Computed values

The scandium-boron pair (Sc_Si–B_C) in 4H-CSi (4H polytype, charge -1, spin 1/2, on the hexagonal site of C and the quasi-cubic site of Si, about Cs symmetry, nucleus: Si with 3 C at 1.88 to 1.89 Å and 1 B at 1.91 Å, 1.91 Å from the atom with the most spin) was studied in HSE06 (remark: the isotropic part lacks core polarization), where its Si-29 contact hyperfine constant equals 30.0 MHz and its anisotropic ²⁹Si hyperfine constant b (A∥ = a + 2b) equals -2.40 MHz.
Silver on a lattice site in Si (charge +1, spin 1, about Cs symmetry, nucleus: Si with 4 Si at 2.35 to 2.36 Å, 3.75 Å from the atom with the most spin, mean of 2 alike) was studied in DD-PBE0 on HSE06 geometries (remark: the ground state is unsure; the isotropic part lacks core polarization), where its Si-29 contact hyperfine constant equals -8.95 MHz and its anisotropic ²⁹Si hyperfine constant b (A∥ = a + 2b) equals -2.42 MHz.